Task: estimate the RPBE result for a 4-atom Ti cluster on bare TiN(111), ending in Ti (lowest form found, unreacted with the surface) (remark: the same calculation in r2SCAN+rVV10 missed its lab check; the slab's magnetism may be an artefact).
Answer: energy per atom relative to the bulk metal 0.29 eV, binding energy per atom against free atoms (positive if bound) 4.53 eV and energy to split into adsorbed clusters of 2 and 2 atoms 1.10 eV